First-principles data

According to PET-OMat-S (machine-learned potential), Ba1 Ga2 Pd5 (#71) has a frequency of the lowest Γ-point optical mode (negative values denote imaginary frequencies) of 65.80 cm^-1.
At the DFT-PBEsol level, C5 Ta2 V1 W2 (#139) shows a frequency of the lowest Γ-point optical mode (negative values denote imaginary frequencies) of 88.16 cm^-1.